DFT results

| crystal | symmetry | case | method | remark | defect formation energy [eV] |
|---|---|---|---|---|---|
| Ge7C | Imm2 | neutral vacant Ge site (Va_Ge) (site 5 of 7), 32-atom cell, C-rich | r²SCAN+rVV10 | - | 2.71 |
| Ti2NbAl9 | I4/mmm | neutral Al-on-Nb antisite (Al_Nb), 48-atom cell, from the pure elements | HSE06 | doubtful: it includes the strain energy of another functional's geometry | 2.66 |
| Zr3Ta3Al2C4 | P3m1 | neutral vacant Zr site (Va_Zr) (site 1 of 3), 36-atom cell, from the pure elements | r²SCAN+SOC | - | 5.09 |
| Sr2Pt3PdAl4 | P-4m2 | neutral vacant Sr site (Va_Sr), 30-atom cell, from the pure elements | PBEsol | - | 3.24 |
| HfZr2TaN4 | P3m1 | neutral Hf vacancy, 32-atom cell, from the pure elements | rev-vdW-DF2 | doubtful: it includes the strain energy of another functional's geometry | 2.94 |
| Ir7In | Fm-3m | neutral Ir-on-In antisite (Ir_In), 32-atom cell, In-rich | PET-MAD-S 1.6 (machine-learned potential) | - | -0.40 |
| HfZr12Al3 | P4/mmm | neutral vacant Al site (Va_Al) (site 2 of 2), 32-atom cell, from the pure elements | vdW-DF3-opt2 | doubtful: it includes the strain energy of another functional's geometry | 3.46 |
| ZrRh6Ge4 | P-6m2 | neutral vacant Rh site (Va_Rh) (5-fold site), 33-atom cell, from the pure elements | HSE06 | doubtful: it includes the strain energy of another functional's geometry | 1.94 |
| HfAuCu4 | F-43m | neutral Au vacancy, 24-atom cell, from the pure elements | PBEsol | - | 2.93 |
| LiEuPSe4 | Ama2 | neutral P vacancy, 28-atom cell, from the pure elements | r²SCAN | - | 1.87 |
| Ga3AlP4 | I212121 | neutral Ga-on-Al antisite (Ga_Al), 32-atom cell, from the pure elements | HSE06 | doubtful: it includes the strain energy of another functional's geometry | 0.43 |
| Cd4HgSSe4 | Imm2 | neutral native Se interstitial (Se_i), 30-atom cell, from the pure elements | PET-OMat-S (machine-learned potential) | - | 1.34 |
| Cd2HgZnS4 | P-4m2 | neutral Zn-on-Hg antisite, 32-atom cell, from the pure elements | TPSS | doubtful: it includes the strain energy of another functional's geometry | -1.44 |
| Sn2SSe3 | P3m1 | neutral Sn-on-S antisite (Sn_S) (site 1 of 2), 36-atom cell, from the pure elements | PET-OMAD-S+D3(BJ) (machine-learned potential) | doubtful: it relaxed to a cell whose proportions differ from the given one's by over 8% | 0.86 |
| TaNb5Ir2 | P-4m2 | neutral Nb-on-Ir antisite (Nb_Ir), 32-atom cell, from the pure elements | r²SCAN+SOC | doubtful: it includes the strain energy of another functional's geometry | 2.18 |
| Sr4N2BrI | R-3m | neutral native Sr interstitial (Sr_i), 32-atom cell, from the pure elements | AM05 | doubtful: it includes the strain energy of another functional's geometry | 4.66 |
| Tl2CdGeSe4 | I-42m | neutral vacant Tl site (Va_Tl), 32-atom cell, from the pure elements | HSE06 | doubtful: it includes the strain energy of another functional's geometry | 1.53 |
| Hf3S3Se2Te | P3m1 | neutral vacant Hf site (Va_Hf) (next to 3 S), 36-atom cell, from the pure elements | HSE06+D3(BJ) | doubtful: it includes the strain energy of another functional's geometry | 5.37 |
| MnIr4Ga3 | I4/mmm | neutral Ga-on-Mn antisite (Ga_Mn), 32-atom cell, from the pure elements | PET-OMat-S (machine-learned potential) | - | -0.05 |
| Ir5Ge7 | I4mm | neutral Ge-on-Ir antisite (10-fold site), 36-atom cell, Ge-rich | PBEsol | - | 0.36 |
| WIr3 | Pm-3m | neutral O interstitial (O_i), 32-atom cell, W-rich | PBEsol | - | 2.26 |
| Zr7TiN8 | P4/mmm | neutral H interstitial (H_i), 32-atom cell, from the pure elements | r²SCAN | - | 1.42 |
| Sn4Ge4SeTe7 | P1 | neutral Se-on-Te antisite (Se_Te) (site 3 of 7), 32-atom cell, from the pure elements | PBEsol | - | -0.18 |
| CaAu2Ge2 | I4/mmm | neutral Ca-on-Au antisite (Ca_Au), 25-atom cell, from the pure elements | PBEsol | - | -0.21 |